DFT results

With HSE06 ΔSCF on r²SCAN+rVV10 geometries, we obtain for a surface Ti atom (bonded to 5 O, and to O of the adsorbate; 0.7 Å below the adsorbate-free surface's top heavy atom) beside intact adsorbed acetic acid on bare anatase TiO2(101) (coverage 0.86 per nm²) (remark: less sure for a transition metal in a compound) a ΔBE(Ti 2p3/2) vs. the substrate peak of 0.15 eV.

With r²SCAN ΔSCF on r²SCAN+rVV10 geometries, we obtain for a surface Ti atom (bonded to 8 Si, and to O of the adsorbate; level with the adsorbate-free surface's top heavy atom; one of 2 alike) beside intact adsorbed SO2 on clean C54 TiSi2(001) surface (adsorption density 0.64 nm⁻²) (remark: its lab check passed, but had no case like this; the thin slab distorts; the surface is metastable, as it has a lower form; at best metastable, as a reacted form is lower) a ΔBE(Ti 2p3/2) vs. the substrate peak of 0.55 eV, an initial-state component of the Ti 2p3/2 binding energy shift with respect to the substrate line of 0.90 eV and a core-hole screening contribution to the Ti 2p3/2 BE shift relative to the substrate signal of -0.35 eV.

Calculations on a Ti atom (bonded to 4 O, and to N of the surface) of intact adsorbed Ti(OMe)4 on β-Si3N4(0001) with 6.0 NH2 and 6.0 NH per nm² (coverage 0.67 per nm²) with PBEsol ΔSCF on r²SCAN+rVV10 geometries (remark: not checked against measurements; less sure, as electrons probably drifted into a level that the hole pulls down; less sure for a transition metal in a compound) yield a core-level Ti 2p3/2 binding-energy shift (relative to Ti bonded to 4 O in gaseous Ti(OMe)4) of -1.35 eV.

Calculations on a surface Ti atom (bonded to 5 N, and to C of the adsorbate; 0.1 Å above the adsorbate-free surface's top heavy atom) beside the adsorbed product of the step AlMe2(OiPr) → AlMe(OiPr)* + Me* on bare TiN(100) (coverage 0.86 per nm²) with r²SCAN ΔSCF on r²SCAN+rVV10 geometries (remark: its lab check passed, but had no case like this; the program warned about the relaxation's electronic state; the product may have lower forms) yield a ΔBE(Ti 2p3/2) vs. the substrate peak of 0.33 eV, an initial-state component of the Ti 2p3/2 binding energy shift with respect to the substrate line of 0.36 eV and a core-hole screening contribution to the Ti 2p3/2 BE shift relative to the substrate signal of -0.03 eV.

Calculations on a Ti atom (in Cl3Ti; bonded to 3 Cl, and to O and F of the surface) of reacted TiCl4 (split into Cl3Ti (on F, O and Zn) and Cl (on Zn)) on fluorinated ZnO(10-10) (wurtzite) with F at 11.9 per nm² (adsorption density 0.75 nm⁻²) with r²SCAN ΔSCF on r²SCAN+rVV10 geometries (remark: not checked against measurements; the surface is metastable, as it has a lower form; other products may be lower; less sure, as electrons probably drifted into a level that the hole pulls down; less sure for a transition metal in a compound) yield a Ti 2p3/2 core-level shift with respect to Ti bound to 4 Cl atoms in gaseous TiCl4 of -0.06 eV and a final-state effect on the Ti 2p3/2 core-electron binding energy shift from Ti bonded to 4 Cl in gaseous TiCl4 of -1.32 eV.

Calculations on a Ti atom (in C6H18N3Ti; bonded to 3 N, and to F of the surface) of reacted Ti(NMe2)4 (split into C6H18FN3Ti (with F from the slab, with no bond to the surface) and C2H6N (on Si)) on F-terminated Si(100)-(2×1) (one F per dimer atom) (adsorption density 0.85 nm⁻²) with HSE06 ΔSCF on r²SCAN+rVV10 geometries (remark: not checked against measurements; other products may be lower; less sure for a transition metal in a compound) yield a core-level Ti 2p3/2 binding-energy shift (relative to Ti bonded to 4 N in gaseous Ti(NMe2)4) of 1.19 eV.